* otherwise hydrogen-terminated Si(001) 2x1 surface with rebonded SB-type steps, reaction SiH3CH3(g) → SiH3* + CH3* (dissociative adsorption) at two neighbouring rebonded atoms at a step's foot (bare Si and bare Si), lateral cell area of 4.73 nm²: transition-state theory on HSE06-D3(BJ)//r2SCAN+rVV10 (remark: r2SCAN+rVV10 missed its lab check on barriers) log10 of the rate in s⁻¹ per unoccupied site for gas-phase reactant at 1 Torr crossing the barrier at 400 °C -2.6, log10 of the rate in s⁻¹ per unoccupied site for gas-phase reactant at 1 Torr crossing the barrier at 600 °C -1.6, log10 of the rate in s⁻¹ per unoccupied site for gas-phase reactant at 1 Torr crossing the barrier at 800 °C -0.9, log10 of the rate in s⁻¹ per unoccupied site for gas-phase reactant at 1 Torr crossing the barrier at 1000 °C -0.4, log10 k_ads→TS (k in s⁻¹) at 400 °C 4.0, log10 k_ads→TS (k in s⁻¹) at 600 °C 5.5
* Si0.5Ge0.5(100)(2×1) with one F per dimer atom, etch step (*Si)GeF3 + HF(g) → *SiH + GeF4(g) (HF breaking the last Ge-Si back bond; once the site has reacted with 2 F2), Ge site, starting bonds (Å): F 1.70, F 1.74, F 1.75, Si 2.38, cell 1.22 nm²: transition-state theory on ωB97M-V//r2SCAN+rVV10 with a CCSD(T) cluster correction (remark: r2SCAN+rVV10 missed its lab check on barriers; one random arrangement of the alloy) base-10 logarithm of the forward rate per unoccupied site in s⁻¹, from the gas at 1 Torr, 25 °C -31.8, base-10 logarithm of the forward rate per unoccupied site in s⁻¹, from the gas at 1 Torr, 250 °C -17.0, base-10 logarithm of the forward rate per unoccupied site in s⁻¹, from the gas at 1 Torr, 600 °C -9.0, log10 k_ads→TS (s⁻¹) at 25 °C, adsorbed state as reactant -26.2, log10 k_ads→TS (s⁻¹) at 250 °C, adsorbed state as reactant -9.6, log10 k_ads→TS (s⁻¹) at 600 °C, adsorbed state as reactant -0.7
* α-cristobalite SiO2(101) with 2.4 OSiMe3 and 2.4 OH per nm², reaction O-H* + HfCl4 → O-HfCl3* + HCl (first ligand exchange), lateral cell area of 1.63 nm²: transition-state theory on HSE06-D3(BJ)//r2SCAN+rVV10 (remark: r2SCAN+rVV10 missed its lab check on barriers; the products lie above the transition state) log10 of the rate in s⁻¹ per unoccupied site for gas-phase reactant at 1 Torr crossing the barrier at 300 °C 3.8, log10 of the rate in s⁻¹ per unoccupied site for gas-phase reactant at 1 Torr crossing the barrier at 400 °C 3.3, log10 k_ads→TS (k in s⁻¹) at 100 °C 4.8, log10 k_ads→TS (k in s⁻¹) at 200 °C 6.4, log10 k_ads→TS (k in s⁻¹) at 300 °C 7.5, log10 k_ads→TS (k in s⁻¹) at 400 °C 8.3
* slab of Ge(110) whose top-layer atoms are each capped with one H, etch step (*Ge)(*GeH)2GeF + H2O(g) → (*Ge)(*GeH)GeF(OH) + *GeH2 (H2O breaking the Ge-Ge chain bond), 1.36 nm² slab model: transition-state theory on r2SCAN+rVV10 (remark: this method missed its lab check on barriers) log10 of the forward rate per vacant site (s⁻¹) from the gas at a reactant partial pressure of 1 Torr and 25 °C -22.9, log10 of the forward rate per vacant site (s⁻¹) from the gas at a reactant partial pressure of 1 Torr and 250 °C -12.0, log10 of the forward rate per vacant site (s⁻¹) from the gas at a reactant partial pressure of 1 Torr and 600 °C -6.1, log10 of the elementary-step rate constant in s⁻¹ from the adsorbed state at T = 25 °C -18.0, log10 of the elementary-step rate constant in s⁻¹ from the adsorbed state at T = 250 °C -5.4, log10 of the elementary-step rate constant in s⁻¹ from the adsorbed state at T = 600 °C 1.3